DFT results

[r2SCAN+U] MgNiF5 (#14), for T = 300 K: lattice heat conductivity = 3.4 W/m·K, isotopically pure κ_ph = 3.4 W/m·K, lattice thermal conductivity κ_L for 100 nm grains = 2.7 W/m·K, lattice contribution to the thermal diffusivity = 1.1 mm²/s, C_V per unit volume = 2.98 MJ/(m³ K), specific-heat-weighted anharmonic phonon linewidth in percent of frequency = 2.9
[r2SCAN+U] Zn2Ni3O8 (P63mc), at 300 K: κ_ph ∥ a = 16 W/m·K, κ_lat (b axis) = 16 W/m·K, lattice thermal conductivity along [001] = 9.8 W/m·K
[r2SCAN+rVV10] Rb2CoSe2 (Ibam), at 300 K: κ_ph ∥ a = 0.94 W/m·K, κ_lat (b axis) = 0.79 W/m·K, lattice thermal conductivity along [001] = 1.7 W/m·K
[DFT-r2SCAN] α-Ga2O3 (#167), for T = 300 K: κ_ph ∥ a = 14 W/m·K, κ_lat (b axis) = 14 W/m·K, lattice thermal conductivity along [001] = 17 W/m·K [lab value: Ga2O3 (β, C2/m): thermal conductivity = 0.2 W/(cm K), thermal conductivity = 21 W/(m K)]
[DFT-r2SCAN] LaSnSbO6 (P312), at 600 K: κ_ph ∥ a = 4.7 W/m·K, κ_lat (b axis) = 4.7 W/m·K, lattice thermal conductivity along [001] = 3.2 W/m·K
[DFT-r2SCAN] Al2(SeO3)3 (#176), for T = 300 K: lattice heat conductivity = 6.2 W/m·K, isotopically pure κ_ph = 6.3 W/m·K, lattice thermal conductivity κ_L for 100 nm grains = 3.9 W/m·K, lattice contribution to the thermal diffusivity = 2.8 mm²/s, C_V per unit volume = 2.22 MJ/(m³ K), specific-heat-weighted anharmonic phonon linewidth in percent of frequency = 2.0
[DFT-r2SCAN] Ba7Ge(BO3)6 (#148), for T = 300 K: lattice heat conductivity = 1.2 W/m·K, isotopically pure κ_ph = 1.2 W/m·K, lattice thermal conductivity κ_L for 100 nm grains = 1.0 W/m·K, lattice contribution to the thermal diffusivity = 0.61 mm²/s, C_V per unit volume = 1.98 MJ/(m³ K), specific-heat-weighted anharmonic phonon linewidth in percent of frequency = 3.1
[DFT-r2SCAN] BaYCuS3 (#63), for T = 300 K: κ_ph ∥ a = 3.6 W/m·K, κ_lat (b axis) = 1.8 W/m·K, lattice thermal conductivity along [001] = 2.3 W/m·K
[DFT-r2SCAN] Zn2SiO4 (#121), for T = 300 K: lattice heat conductivity = 20 W/m·K, isotopically pure κ_ph = 21 W/m·K, lattice thermal conductivity κ_L for 100 nm grains = 8.7 W/m·K, lattice contribution to the thermal diffusivity = 8.3 mm²/s, C_V per unit volume = 2.37 MJ/(m³ K), specific-heat-weighted anharmonic phonon linewidth in percent of frequency = 1.3
[DFT-r2SCAN] Sc3SnS6 (R-3), at 300 K: lattice heat conductivity = 3.6 W/m·K, isotopically pure κ_ph = 3.6 W/m·K, lattice thermal conductivity κ_L for 100 nm grains = 2.2 W/m·K, lattice contribution to the thermal diffusivity = 2.2 mm²/s, C_V per unit volume = 1.68 MJ/(m³ K), specific-heat-weighted anharmonic phonon linewidth in percent of frequency = 1.7
[r2SCAN+U+rVV10] CoAuF6 (#2), for T = 300 K: lattice heat conductivity = 3.1 W/m·K, isotopically pure κ_ph = 3.1 W/m·K, lattice thermal conductivity κ_L for 100 nm grains = 2.5 W/m·K, lattice contribution to the thermal diffusivity = 1.2 mm²/s, C_V per unit volume = 2.63 MJ/(m³ K), specific-heat-weighted anharmonic phonon linewidth in percent of frequency = 4.2
[DFT-r2SCAN] Li3CeSb2 (#164), for T = 300 K: lattice heat conductivity = 4.8 W/m·K, isotopically pure κ_ph = 4.8 W/m·K, lattice thermal conductivity κ_L for 100 nm grains = 3.1 W/m·K, lattice contribution to the thermal diffusivity = 2.9 mm²/s, C_V per unit volume = 1.65 MJ/(m³ K), specific-heat-weighted anharmonic phonon linewidth in percent of frequency = 2.3
[DFT-r2SCAN] MgIrTaO6 (#102), for T = 600 K: κ_ph ∥ a = 4.5 W/m·K, κ_lat (b axis) = 4.5 W/m·K, lattice thermal conductivity along [001] = 4.5 W/m·K
[DFT-r2SCAN] Cu2ZnSiTeS3 (#8), for T = 600 K: κ_ph ∥ a = 3.0 W/m·K, κ_lat (b axis) = 2.4 W/m·K, lattice thermal conductivity along [001] = 2.7 W/m·K
[r2SCAN+U] MnBO3 (#15), for T = 300 K: κ_ph ∥ a = 12 W/m·K, κ_lat (b axis) = 21 W/m·K, lattice thermal conductivity along [001] = 8.6 W/m·K
[DFT-r2SCAN] Ba2In2O5 (#12), for T = 300 K: κ_ph ∥ a = 2.9 W/m·K, κ_lat (b axis) = 3.6 W/m·K, lattice thermal conductivity along [001] = 2.8 W/m·K
[DFT-r2SCAN] BaV2SiO8 (#147), for T = 300 K: κ_ph ∥ a = 3.4 W/m·K, κ_lat (b axis) = 3.4 W/m·K, lattice thermal conductivity along [001] = 2.0 W/m·K
[DFT-r2SCAN] CaCuMg30O32 (#123), for T = 600 K: lattice heat conductivity = 13 W/m·K, isotopically pure κ_ph = 13 W/m·K, lattice thermal conductivity κ_L for 100 nm grains = 7.4 W/m·K, lattice contribution to the thermal diffusivity = 3.1 mm²/s, C_V per unit volume = 4.05 MJ/(m³ K), specific-heat-weighted anharmonic phonon linewidth in percent of frequency = 2.3
[DFT-r2SCAN] alpha-Zr2O(PO4)2, for T = 600 K: lattice heat conductivity = 2.6 W/m·K, isotopically pure κ_ph = 2.6 W/m·K, lattice thermal conductivity κ_L for 100 nm grains = 2.2 W/m·K, lattice contribution to the thermal diffusivity = 0.96 mm²/s, C_V per unit volume = 2.70 MJ/(m³ K), specific-heat-weighted anharmonic phonon linewidth in percent of frequency = 4.8
[DFT-r2SCAN] BaSr2CuF8 (#2), for T = 300 K: κ_ph ∥ a = 1.4 W/m·K, κ_lat (b axis) = 1.5 W/m·K, lattice thermal conductivity along [001] = 1.2 W/m·K
[DFT-r2SCAN] rock-salt LiF, for T = 300 K: lattice heat conductivity = 15 W/m·K, isotopically pure κ_ph = 15 W/m·K, lattice thermal conductivity κ_L for 100 nm grains = 12 W/m·K, lattice contribution to the thermal diffusivity = 3.6 mm²/s, C_V per unit volume = 4.18 MJ/(m³ K), specific-heat-weighted anharmonic phonon linewidth in percent of frequency = 4.6 [lab value: thermal conductivity = 0.1 W/(cm K) (273 K, lattice part, isotopically pure 7Li)]
[DFT-r2SCAN] GdZnPO (#166), for T = 300 K: κ_ph ∥ a = 9.9 W/m·K, κ_lat (b axis) = 9.9 W/m·K, lattice thermal conductivity along [001] = 5.4 W/m·K
[DFT-r2SCAN] Na2CaP2O7 (#2), for T = 300 K: κ_ph ∥ a = 1.4 W/m·K, κ_lat (b axis) = 1.5 W/m·K, lattice thermal conductivity along [001] = 1.3 W/m·K
[DFT-r2SCAN] La3CuO2S3 (#62), for T = 300 K: lattice heat conductivity = 3.0 W/m·K, isotopically pure κ_ph = 3.0 W/m·K, lattice thermal conductivity κ_L for 100 nm grains = 2.1 W/m·K, lattice contribution to the thermal diffusivity = 1.6 mm²/s, C_V per unit volume = 1.94 MJ/(m³ K), specific-heat-weighted anharmonic phonon linewidth in percent of frequency = 2.6
[DFT-r2SCAN] PtSnSe (Pca21), at 600 K: κ_ph ∥ a = 4.8 W/m·K, κ_lat (b axis) = 4.1 W/m·K, lattice thermal conductivity along [001] = 5.3 W/m·K
[DFT-r2SCAN] Zr2Pd2GaBi (#122), for T = 300 K: κ_ph ∥ a = 7.3 W/m·K, κ_lat (b axis) = 7.3 W/m·K, lattice thermal conductivity along [001] = 7.2 W/m·K
[DFT-r2SCAN] LaZrSbO6 (#149), for T = 300 K: κ_ph ∥ a = 5.7 W/m·K, κ_lat (b axis) = 5.7 W/m·K, lattice thermal conductivity along [001] = 4.4 W/m·K
[r2SCAN+rVV10] ZnCr2Te4 (#227), for T = 300 K: lattice heat conductivity = 9.8 W/m·K, isotopically pure κ_ph = 10 W/m·K, lattice thermal conductivity κ_L for 100 nm grains = 4.2 W/m·K, lattice contribution to the thermal diffusivity = 6.5 mm²/s, C_V per unit volume = 1.52 MJ/(m³ K), specific-heat-weighted anharmonic phonon linewidth in percent of frequency = 0.61
[DFT-r2SCAN] BaSrF2 (#166), for T = 300 K (remark: metallic, and in good metals electrons carry most of the heat; the lattice part leaves out scattering by electrons, so may be too high): lattice heat conductivity = 4.4 W/m·K, isotopically pure κ_ph = 4.4 W/m·K, lattice thermal conductivity κ_L for 100 nm grains = 2.8 W/m·K, lattice contribution to the thermal diffusivity = 3.2 mm²/s, C_V per unit volume = 1.39 MJ/(m³ K), specific-heat-weighted anharmonic phonon linewidth in percent of frequency = 2.4
[DFT-r2SCAN] SrGeSeO6 (#149), for T = 600 K: lattice heat conductivity = 5.3 W/m·K, isotopically pure κ_ph = 5.4 W/m·K, lattice thermal conductivity κ_L for 100 nm grains = 4.3 W/m·K, lattice contribution to the thermal diffusivity = 1.8 mm²/s, C_V per unit volume = 2.98 MJ/(m³ K), specific-heat-weighted anharmonic phonon linewidth in percent of frequency = 2.5
[r2SCAN+U] Sr6YMn(BO3)6 (#2), for T = 300 K: κ_ph ∥ a = 1.9 W/m·K, κ_lat (b axis) = 1.9 W/m·K, lattice thermal conductivity along [001] = 1.8 W/m·K
[r2SCAN+rVV10] SmOBr (#129), for T = 600 K: lattice heat conductivity = 3.2 W/m·K, isotopically pure κ_ph = 3.2 W/m·K, lattice thermal conductivity κ_L for 100 nm grains = 2.8 W/m·K, lattice contribution to the thermal diffusivity = 1.6 mm²/s, C_V per unit volume = 1.95 MJ/(m³ K), specific-heat-weighted anharmonic phonon linewidth in percent of frequency = 3.3